Compound & Symmetry & System & Method & Remark & Result & observed \\
\hline
Al4 Co4 Ge3 Si1 & I4mm & - & DFT (r2SCAN) & - & volumetric mass density 5.891 g cm⁻³; ⟨d$_{NN}$⟩ 2.413 angstrom; unit-cell edge length a 5.515 angstrom; length of lattice vector c 10.93 angstrom; mean Ge–neighbor distance (10 nearest neighbors) 2.627 angstrom; mean Si–neighbor distance (10 nearest neighbors) 2.583 angstrom & - \\
AgYSSe & R3m & - & MACE-MPA-0 (machine-learned potential) & - & ΔH$_{f}$ -1.23 eV atom⁻¹ & - \\
Al4 N1 P3 & P$\bar{4}$3m & - & PET-MAD-S 1.6 (machine-learned potential) & - & VRH shear modulus G 62.24 GPa; VRH Young's modulus 155.6 GPa; highest Gamma-point phonon wavenumber of the calculated cell 519.2 cm⁻¹; alloy formation enthalpy from the F$\bar{4}$3m parent compounds AlP and AlN 196.2 meV per atom; Voigt-Reuss-Hill Poisson ratio ν$_{VRH}$ 0.250; Vickers hardness predicted by an empirical model 9.398 GPa & - \\
Ge1 Nb4 S4 Si3 & I$\bar{4}$2m & - & rVV10 & without LO-TO splitting & highest optical phonon frequency at Γ 440 cm⁻¹ & - \\
Co3 Cu1 Ta2 & R$\bar{3}$m & - & DFT (PBEsol) & - & electronic DOS in a window of about ±0.2 eV centered on the Fermi energy 1.048 states/eV per atom & - \\
Nb1 Pt2 V1 & P4/mmm & - & PBEsol+DMFT & - & computed band gap E$_{g}$ 0.00 eV & - \\
Al2 In2 O8 Sn1 & C2/m & - & DFT (PBEsol) & - & static relative permittivity 9.0 & - \\
Hf3MoC2Si2 & P3m1 & - & PET-OMat-S (machine-learned potential) & without LO-TO splitting & highest optical phonon frequency at Γ 597 cm⁻¹ & - \\
AgBC4P4 & P-43m & - & DFT (PBEsol) & - & relative permittivity ε$_{r}$ (electronic contribution, averaged over directions) 3.886; long-wavelength refractive index n$_{∞}$ averaged over polarisation directions 1.971; birefringence Δn (n$_{e}$ − n$_{o}$) 0.000 & - \\
Cd2 Hg2 S1 Se1 Te2 & Cmm2 & - & DFT (r2SCAN) & - & atomic volume 31.2 Å³ per atom & - \\
Mo1 P2 & Cmc2$_{1}$ & [100] axis strained uniaxially by -1% & DFT (LDA) & - & electronic DOS in a window of about ±0.2 eV centered on the Fermi energy 0.170 states/eV per atom & - \\
Al3 As5 B1 Ga1 & R3m & -2.25% (0001) biaxial strain, out-of-plane dimension fixed & hybrid DFT (HSE06) & without LO-TO splitting & highest optical phonon frequency at Γ 668 cm⁻¹ & - \\
Sn2GeSi & P3m1 & +0.75% biaxial strain in the (11-20) plane & HSE12s & - & electronic DOS in a window of about ±0.2 eV centered on the Fermi energy 0.148 states/eV per atom & - \\
Br2 Ca2 O2 Zn1 & C2/m & - & OFR2 & - & computed band gap E$_{g}$ 3.94 eV & - \\
Cu8 Ir1 & I4/mmm & - & DFT (LDA) & doubtful: it includes the strain energy of another functional's geometry & ΔH$_{f}$ 0.06 eV atom⁻¹ & - \\
rhombohedral BiAlO3 & R3c & - & DFT (r2SCAN) & - & volumetric mass density 8.473 g cm⁻³; ⟨d$_{NN}$⟩ 1.956 angstrom; unit-cell edge length a 5.373 angstrom; length of lattice vector c 13.36 angstrom; mean bond length between the Bi site and its 6 nearest neighbours 2.413 angstrom & density = 8.201 g/cm³ (perovskite, from unit-cell volume), a = 5.375, c = 13.393 Å (trigonal) \\
KAuC2 & P42/mmc & +2.4% biaxial strain in the (001) plane & DFT (r2SCAN) & - & unit-cell edge length a 5.275 angstrom; length of lattice vector c 7.317 angstrom; volumetric mass density 4.243 g cm⁻³; ⟨d$_{NN}$⟩ 1.945 angstrom; shortest C–neighbor distance in the first coordination shell 1.248 angstrom; longest C bond length in the first coordination shell 1.248 angstrom & - \\
B2 O6 Si1 Zn1 & R$\bar{3}$ & - & hybrid DFT (HSE06) & without LO-TO splitting & highest optical phonon frequency at Γ 1283 cm⁻¹ & - \\
Ca2 Cl6 In1 K1 & R3 & at the lattice parameters of KCa$_{2}$InBr$_{6}$ & DD-r2SCANH & - & computed direct gap E$_{g}$,dir 6.805 eV & - \\
Ag3 Au1 P2 Sb2 Sr4 & Imm2 & - & PET-OMAD-S (machine-learned potential) & - & polycrystalline transverse sound velocity 2.248 km s⁻¹; θ$_{D}$ from elastic constants 253.8 K & - \\
Be5 Mg1 S2 Te4 & P3m1 & [0001] axis strained uniaxially by +3% & hybrid DFT (HSE06) & without LO-TO splitting & highest optical phonon frequency at Γ 589 cm⁻¹ & - \\
K1 S2 Sc1 & R$\bar{3}$m & - & DFT (LDA) & - & ΔH$_{f}$ -1.95 eV atom⁻¹ & - \\
LaAg2Al2 & I4/mmm & +2% uniaxial strain along [110] & MACE-MPA-0 (machine-learned potential) & - & atomic volume 22.0 Å³ per atom & - \\
Ta4InC2P & P-6m2 & - & MACE-MPA-0 (machine-learned potential) & - & atomic volume 14.6 Å³ per atom & - \\